Simulation summary

1. Co3Fe4(PO4)6 [P-1]: HSE high-frequency relative permittivity 3.48, refractive index (RI) 1.87, refractive index anisotropy (Δn) 0.060, normal-incidence reflectivity from ε∞ 0.091, clamped-ion polarisability 44.3 Å³ per formula unit
2. Y6Al2SiS14 [P3]: r²SCAN high-frequency relative permittivity 6.34, lattice contribution to the static dielectric constant 9.71, refractive index (RI) 2.52, refractive index anisotropy (Δn) 0.027, normal-incidence reflectivity from ε∞ 0.186, clamped-ion polarisability 73.8 Å³ per formula unit
3. antifluorite K2Se [Fm-3m]: HSE high-frequency relative permittivity 3.02, refractive index (RI) 1.74, refractive index anisotropy (Δn) 0.000, normal-incidence reflectivity from ε∞ 0.073, clamped-ion polarisability 10.7 Å³ per formula unit
4. GeVF5 [C2/c]: HSE high-frequency relative permittivity 2.67, refractive index (RI) 1.63, refractive index anisotropy (Δn) 0.114, normal-incidence reflectivity from ε∞ 0.058, clamped-ion polarisability 8.42 Å³ per formula unit
5. MnTi2S6 [P-3m1]: r2SCAN+U+rVV10 and HSE06 high-frequency relative permittivity 13.0, lattice contribution to the static dielectric constant 29.7, refractive index (RI) 3.60, refractive index anisotropy (Δn) 1.490, normal-incidence reflectivity from ε∞ 0.320, clamped-ion polarisability 33.3 Å³ per formula unit
6. cesium peroxydisulfate [P21/c]: r²SCAN high-frequency relative permittivity 2.34, lattice contribution to the static dielectric constant 3.11, refractive index (RI) 1.53, refractive index anisotropy (Δn) 0.085, normal-incidence reflectivity from ε∞ 0.044, clamped-ion polarisability 16.3 Å³ per formula unit
7. Sn2Se3S [P-1]: HSE high-frequency relative permittivity 7.48, refractive index (RI) 2.73, refractive index anisotropy (Δn) 0.597, normal-incidence reflectivity from ε∞ 0.216, clamped-ion polarisability 25.4 Å³ per formula unit
8. Sm3MnAlS7 [P63]: HSE high-frequency relative permittivity 6.32, refractive index (RI) 2.51, refractive index anisotropy (Δn) 0.023, normal-incidence reflectivity from ε∞ 0.185, clamped-ion polarisability 39.5 Å³ per formula unit
9. MgCdO2 [R-3m]: r²SCAN high-frequency relative permittivity 4.18, lattice contribution to the static dielectric constant 10.2, refractive index (RI) 2.04, refractive index anisotropy (Δn) 0.035, normal-incidence reflectivity from ε∞ 0.118, clamped-ion polarisability 5.49 Å³ per formula unit
10. double perovskite LiLa2OsO6: HSE high-frequency relative permittivity 4.75, refractive index (RI) 2.18, refractive index anisotropy (Δn) 0.041, normal-incidence reflectivity from ε∞ 0.138, clamped-ion polarisability 16.5 Å³ per formula unit
11. Au3NbTe4 [P-43m]: r2SCAN and r2SCAN+rVV10 high-frequency relative permittivity 10.2, lattice contribution to the static dielectric constant 0.92, refractive index (RI) 3.19, refractive index anisotropy (Δn) 0.000, normal-incidence reflectivity from ε∞ 0.274, clamped-ion polarisability 43.1 Å³ per formula unit
12. K3BiAs6Se12 [P-3]: HSE high-frequency relative permittivity 7.19, refractive index (RI) 2.68, refractive index anisotropy (Δn) 0.611, normal-incidence reflectivity from ε∞ 0.209, clamped-ion polarisability 101 Å³ per formula unit
13. Be2Sn2AsP3 [C2]: r²SCAN high-frequency relative permittivity 10.2, lattice contribution to the static dielectric constant 1.92, refractive index (RI) 3.20, refractive index anisotropy (Δn) 0.114, normal-incidence reflectivity from ε∞ 0.274, clamped-ion polarisability 29.5 Å³ per formula unit
14. YMoN3 [P21/m]: HSE high-frequency relative permittivity 7.08, refractive index (RI) 2.66, refractive index anisotropy (Δn) 0.418, normal-incidence reflectivity from ε∞ 0.206, clamped-ion polarisability 12.4 Å³ per formula unit
15. CaZnOSe [P63mc]: r²SCAN high-frequency relative permittivity 4.89, lattice contribution to the static dielectric constant 6.17, refractive index (RI) 2.21, refractive index anisotropy (Δn) 0.198, normal-incidence reflectivity from ε∞ 0.142, clamped-ion polarisability 10.1 Å³ per formula unit
16. Sn2TeSe6 [C2/m]: r2SCAN and r2SCAN+rVV10 high-frequency relative permittivity 12.3, lattice contribution to the static dielectric constant 24.0, refractive index (RI) 3.50, refractive index anisotropy (Δn) 0.961, normal-incidence reflectivity from ε∞ 0.309, clamped-ion polarisability 45.8 Å³ per formula unit
17. Sc2P3N7 [P-421m]: HSE high-frequency relative permittivity 5.11, refractive index (RI) 2.26, refractive index anisotropy (Δn) 0.056, normal-incidence reflectivity from ε∞ 0.150, clamped-ion polarisability 17.2 Å³ per formula unit
18. PdSe2O5 [C2/c]: r2SCAN and r2SCAN+rVV10 high-frequency relative permittivity 4.38, lattice contribution to the static dielectric constant 2.58, refractive index (RI) 2.09, refractive index anisotropy (Δn) 0.146, normal-incidence reflectivity from ε∞ 0.125, clamped-ion polarisability 14.5 Å³ per formula unit
19. Ag4RhF7 [F-43m]: r²SCAN (remark: has imaginary modes) high-frequency relative permittivity 3.47, refractive index (RI) 1.86, refractive index anisotropy (Δn) 0.000, normal-incidence reflectivity from ε∞ 0.091, clamped-ion polarisability 23.8 Å³ per formula unit, max. polar LO freq. 546 cm^-1
20. CaMn2Si4O12 [P1]: HSE high-frequency relative permittivity 3.23, refractive index (RI) 1.80, refractive index anisotropy (Δn) 0.138, normal-incidence reflectivity from ε∞ 0.081, clamped-ion polarisability 22.0 Å³ per formula unit
21. In7GaO12 [C2/c]: r²SCAN high-frequency relative permittivity 4.30, lattice contribution to the static dielectric constant 6.60, refractive index (RI) 2.07, refractive index anisotropy (Δn) 0.003, normal-incidence reflectivity from ε∞ 0.122, clamped-ion polarisability 31.7 Å³ per formula unit
22. disodium thiosulfate [P21/c]: HSE high-frequency relative permittivity 2.54, refractive index (RI) 1.59, refractive index anisotropy (Δn) 0.069, normal-incidence reflectivity from ε∞ 0.053, clamped-ion polarisability 8.83 Å³ per formula unit
23. CaLa2MoO6 [P21/c]: r2SCAN+U and HSE06 high-frequency relative permittivity 4.48, lattice contribution to the static dielectric constant 19.9, refractive index (RI) 2.12, refractive index anisotropy (Δn) 0.040, normal-incidence reflectivity from ε∞ 0.128, clamped-ion polarisability 18.0 Å³ per formula unit
24. ZnCrP2O7 [P-1]: HSE high-frequency relative permittivity 2.97, refractive index (RI) 1.72, refractive index anisotropy (Δn) 0.030, normal-incidence reflectivity from ε∞ 0.070, clamped-ion polarisability 11.6 Å³ per formula unit